Calculated properties

I loss from adsorbed AlI$_{3}$ to give AlI$_{2}$* and I* on the Al/Rh termination of RhAl(110) after preadsorption of 11.9 F atoms nm⁻², supercell area of 1.01 nm² by rev-vdW-DF2 (remark: this method missed its lab check on clean surfaces' barriers; the surface itself rearranges; the layer rearranges into a lower form than its reference; an adsorbed state may be short-lived; it may split as it lands; the layer has a lower arrangement that the search missed; the saddle has no imaginary mode on a rigid slab; counts from the reactant's rearranged layer; may include a further rebuilding of the surface) -> activation energy from the adsorbed reactant 0.07 eV
monoclinic ZrO2 [P21/c], F on O's site next to Si on Zr's site, charge 0, spin 1/2, on the O site with 4 Zr at a mean 2.21 Å, about C1 symmetry, nucleus: F with 3 Zr at 2.21 to 2.33 Å and 1 O at 2.48 Å, part of the defect, 2.76 Å from the atom with the most spin by PBEsol on HSE06 geometries (remark: this charge is never the stable one; in a test radical the isotropic part was over 25% off the all-electron value) -> Fermi contact hyperfine constant for ¹⁹F 283 MHz, anisotropic hf coupling A$_{aniso}$ of ¹⁹F (A∥ = A$_{iso}$ + 2A_aniso) 29.9 MHz
Al$_{7}$BN$_{8}$ [Cm, monoclinic], $\mathrm{Sc_{Al}}$, chemically ordered alloy, 4b site, 4 N neighbors, mean bond length 1.90 Å by HSE06 (remark: a charge may not be stable; a further charge may be stable) -> maximum stable charge state, q$_{max}$ 2 e
hydroxylated anatase TiO2(001), with 4.7 terminal OH per nm², C atom (in C6H16N, which has no bond to the surface; bonded to 3 H and C; one of 3 alike) of reacted NEt3 (turned into C6H16N (with H from the slab, with no bond to the surface)), coverage 0.78 per nm² by r2SCAN ΔSCF on r2SCAN+rVV10 geometries (remark: not checked against measurements; the real surface's full reconstruction is left out; other products may be lower) -> core-level C 1s binding-energy shift (relative to C bonded to 3 H and C in gaseous NEt3) 0.88 eV, initial-state part of the C 1s shift (relative to C bonded to 3 H and C in gaseous NEt3) 1.78 eV, final-state (screening) part of the C 1s shift (relative to C bonded to 3 H and C in gaseous NEt3) -0.90 eV
amorphous In-Ga-Zn oxide (In:Ga:Zn = 2:1:3), O atom (bonded to 1 Ga and 3 Zn; 3.18 Å from the defect) at an O vacancy (charge +2; the missing O was bonded to 3 In and 1 Zn; nearest metals In at 2.3 Å, In at 2.3 Å, In at 2.4 Å, Zn at 2.8 Å and Zn at 3.3 Å) by HSE06 on r2SCAN geometries (remark: such values missed their lab check; a learned potential made the glass) -> ¹⁷O NMR quadrupolar coupling parameter C_Q 2.99 MHz
complex of MoO(CH$_{3}$)$_{3}$Cl with Al(CH$_{3}$)$_{2}$Cl formed when MoO(CH$_{3}$)$_{2}$Cl$_{2}$ and Al(CH$_{3}$)$_{3}$ exchange ligands in the gas phase, spin multiplicity 1 by r2SCAN-D4//ωB97X-D3(BJ) (ωB97X-V for some structures) (remark: not checked against measurements) -> enthalpy at 298 K with respect to the infinitely separated reactants -138.4 kJ mol⁻¹
amorphous In-Zn oxide (In:Zn = 1:5), O atom (bonded to 4 Zn; 3.64 Å from the defect) at an O vacancy holding two H (charge 0; as two H on metals; the missing O was bonded to 4 Zn; nearest metals Zn at 1.9 Å, Zn at 1.9 Å, Zn at 2.3 Å, Zn at 2.4 Å and Zn at 3.1 Å) by LAK on r2SCAN geometries (remark: such values missed their lab check; a learned potential made the glass) -> ¹⁷O NMR quadrupolar coupling parameter C_Q -2.56 MHz
clean IrO$_{2}$(110) surface, etch step *OH + *OH → *O + H2O(g) (H2O forming from OH and a neighbouring OH; once the site has reacted with 2 HF), 1.20 nm² supercell by RPBE//r2SCAN+rVV10 (remark: not checked against measurements; its electronic state is in doubt; the initial surface may have a lower form) -> ΔE‡ 2.27 eV
amorphous oxide with a metal composition of In:Ga:Zn = 3:2:1, O atom (bonded to 2 Ga and 2 Zn; 3.21 Å from the defect) at an O vacancy (charge 0; the missing O was bonded to 3 In and 1 Zn; nearest metals In at 1.9 Å, Zn at 1.9 Å, In at 2.1 Å, In at 3.2 Å and Zn at 3.5 Å) by HSE06 on r2SCAN geometries (remark: such values missed their lab check; a learned potential made the glass; it may ionize in a larger cell) -> ¹⁷O NMR quadrupolar coupling parameter C_Q 3.15 MHz
*HCOOH → *COOH + *H on C$_{6}$H$_{6}$*-precovered Mo(110), 1.7 C$_{6}$H$_{6}$* nm⁻², supercell area of 1.75 nm² by optB88-vdW//rev-vdW-DF2 (remark: the same calculation in rev-vdW-DF2 missed its lab check on clean surfaces' barriers; the barrier may be too high, as the path starts above the reactants' lowest state) -> activation energy from the adsorbed reactant 0.41 eV, reverse activation barrier from the separately adsorbed products 0.85 eV
B_Ni in a-Ni$_{60}$Nb$_{40}$, average over sites by r2SCAN (remark: not checked against measurements; a learned potential made the glass; some hops differ from the host atom's; only 2 sites gave a value; sites were chosen for an easy hop of the host's atom) -> vacancy binding energy, E$_{b}$, with a neighbouring Ni vacancy (positive if attractive) 0.14 eV
interstitial O near the a-ZrO$_{2}$/a-Al$_{2}$O$_{3}$ interface, 0.2 Å into the amorphous Al2O3 from interface 2, bonded to 1 Al + 1 O + 2 Zr at charge 0, bonded to 1 Al + 2 Zr at charge -2, Fermi level at the VBM of amorphous ZrO2, against O2 molecules by HSE06 (remark: one site in one model; not checked against measurements) -> formation energy (q = 0) 0.74 eV, formation energy (q = -1) 3.16 eV